DFT results

1. HfGaAl [P4/nmm]: PET-MAD-S 1.6 (machine-learned potential) stiffness matrix element C44 37.15 GPa, Poisson's ratio from the Hill-averaged bulk and shear moduli 0.281, isotropic aggregate VP 4.702 km/s, vt (polycrystal) 2.593 km/s, Debye characteristic temperature from elastic data 332.1 K
2. Sr4Ca6PdIr3 [P1]: r²SCAN+D3(BJ)+SOC calculated band-gap energy 0.0 eV
3. CrTiHfN3 [P3m1], neutral Hf vacancy, 24-atom cell, from the pure elements: MACE-MPA-0 (machine-learned potential) (remark: not the ground state) ΔEf 2.8 eV
4. Hf5Zn(010) [Cmmm], thickness t = 12.9 Å: EV93 WF 3.4 eV
5. Zr8N2O3 [C2/m]: MACE-MPA-0 (machine-learned potential) mean atomic volume 15 Å^3/atom
6. YCu3Ga2 [P63/mmc]: DFT (PBEsol) bulk modulus 107 GPa
7. Ba2SrCa [P4mm], neutral Ba interstitial, 32-atom cell: r2SCAN meta-GGA maximum host-atom displacement Δr_max 1.829 angstrom
8. GdAg2(110) [I4/mmm], thickness t = 13.0 Å: HSE06 hybrid DFT WF 3.4 eV
9. Sc3Co2Ga [P4/mmm], Sc_Ga×, 24-site supercell: PBEsol+DMFT largest paramagnetic-state d-shell local moment at long times 0.345 μB, maximum instantaneous local moment of a d shell 1.433 μB
10. Ba2RuFeO6 [Fm-3m], Ir_Fe, substitution level 1/4: r2SCAN meta-GGA (remark: not the ground state) density of states within about 0.4 eV of the Fermi energy 0.193 states/eV per atom, spin polarization near the Fermi level 10.29 %, total spin moment ms of the cell 26.14 μB, largest local spin magnetic moment μ_spin 3.976 μB
11. ZrIrNi [P21/m]: r²SCAN+rVV10 mean atomic volume 16 Å^3/atom
12. K2Mo3As3 [P-6m2]: r2SCAN meta-GGA density of states within about 0.4 eV of the Fermi energy 0.498 states/eV per atom
13. TaRhCu4 [F-43m], H_i×, 24-site supercell: r2SCAN meta-GGA density of states within about 0.4 eV of the Fermi energy 0.375 states/eV per atom
14. ordered Mg1.5Zn1.5La [R3m]: PET-OMAD-S (machine-learned potential) lowest optical phonon frequency at Γ (imaginary shown as negative) 51.99 1/cm
15. Ti4AlCN2 [P63/mmc]: DFT-LDA density of states within about 0.4 eV of the Fermi energy 0.426 states/eV per atom
16. SrPd2Ge2 [I4/mmm], Ba_Sr, substitution level 1/5: DFT (PBEsol) density of states within about 0.4 eV of the Fermi energy 0.555 states/eV per atom
17. BaAg2InSe4(100) [I-42m], thickness t = 3.6 Å: r2SCAN meta-GGA WF 6.0 eV
18. USeTe [Pnma], (110) surface, 7.3 Å film: vdW-DF2 magnetic moment per atom 0.7 Bohr magnetons per atom
19. ZrTiMo2Si4 [Pmm2], Ta_Zr, substitution level 1/4: HSE06 hybrid DFT (remark: doubtful: it includes the strain energy of another functional's geometry) ΔE_sub 0.0 eV
20. BaIrPtO6 [P312]: DFT (PBEsol) density of states within about 0.2 eV of the Fermi energy 0.705 states/eV per atom, spin polarization near the Fermi level 9.10 %, largest local spin magnetic moment μ_spin 0.565 μB
21. In6As5Sb [P-1], neutral In-on-As antisite (site 2 of 3), 24-atom cell: HSE06 hybrid DFT density of states within about 0.4 eV of the Fermi energy 0.344 states/eV per atom
22. SrYPt2P2 [P-3m1], (11-20) surface, 4.1 Å film: DFT-LDA (remark: doubtful: it includes the strain energy of another functional's geometry) surface energy σ 1.5 J m⁻²
23. CdZn5S5Te [P3m1]: r2SCAN meta-GGA cell parameter a 3.948 angstrom, unit-cell parameter c 19.48 angstrom
24. TiBi4 [P4/mcc]: DFT (PBEsol) mean atomic volume 28 Å^3/atom
25. Zr3Ti3Ge2Si(10-10) [P-62m], thickness t = 18.2 Å: PET-OMat-S (machine-learned potential) surface energy σ 1.9 J m⁻²
26. orthorhombic silicon diphosphide [Pnma], two-dimensional (2D) nanosheet, thickness of 2 layers: r²SCAN+D3(BJ) mean distance to the closest neighbouring atom 2.244 angstrom, z_max − z_min of the atomic positions 12.62 angstrom, average interlayer distance d 7.047 angstrom
27. Fe2Pd2Ni5 [C2/m]: PET-OMat-S (machine-learned potential) mean atomic volume 12 Å^3/atom
28. Rb2HgGeSe4(001) [I-42m], thickness t = 17.3 Å: DFT (PBEsol) surface energy σ 0.6 J m⁻²
29. HfZr2Ti2N5 [I4mm], (110) surface, 6.6 Å film: DFT (PBEsol) density of states within about 0.2 eV of the Fermi energy 0.393 states/eV per atom
30. Al4P2BiAs [I-4]: B3PW91 mixing enthalpy with respect to I-42d Al2PBi and I-42d Al2PAs 24.18 meV per atom
31. CsF2 [I4/mmm]: vdW-DF3-opt1 density of states within about 0.2 eV of the Fermi energy 0.589 states/eV per atom, mean carrier speed at the Fermi energy 3.961 10⁵ m/s
32. TlSbO4 [Cmmm]: HSE06 hybrid DFT calculated band-gap energy 1.2 eV